rev-vdW-DF2//r2SCAN+rVV10 predicts that AlMe3 adsorbed on fluorinated bixbyite In2O3(111), with 10.1 F per nm² (coverage 0.56 per nm², reacted: split into AlCH3 (on F) and C2H6 (unbound), 2 Al-C bonds opened and 1 C-C bond formed) (remark: not checked against measurements; electrons probably enter the slab's conduction band, so it's sensitive to the cell and method; one of several forms of this termination; counts from the monomer, though the vapour can be largely dimers; other products may be lower) has an adsorption energy of the reacted state relative to the gas-phase molecule (negative if exothermic) of -5.37 eV. HSE06-D3//r2SCAN+rVV10 predicts that HfCl4 on fluorinated α-Al2O3(1-102) (8.2 terminal and 8.2 bridging F per nm²) (coverage 0.82 per nm², reacted: split into HfCl3 (on F) and Cl (on Al), 1 Hf-Cl bond opened) (remark: not checked against measurements; the surface is metastable, as it has a lower form; other products may be lower) has an adsorption energy of the reacted state relative to the gas-phase molecule (negative if exothermic) of -2.21 eV. r2SCAN+rVV10 gives the H2S adsorption complex on clean Ir(111) (coverage 0.98 per nm², reacted: split into S (on Ir) and 2 × H (on Ir), 2 S-H bonds opened) (remark: this method missed its lab check; other products may be lower) an adsorption energy of the reacted state relative to the gas-phase molecule (negative if exothermic) of -3.14 eV. RPBE-D3//r2SCAN+rVV10 predicts that MoOCl4 adsorption on OH- and H-covered Si(100)-2×1, one OH and one H per dimer, all OH on the same side of the row (coverage 0.85 per nm², reacted: split into MoCl4 (on O) and O (on Si), 1 Mo-O bond opened) (remark: not checked against measurements; other products may be lower) has an adsorption energy of the reacted state relative to the gas-phase molecule (negative if exothermic) of -2.16 eV.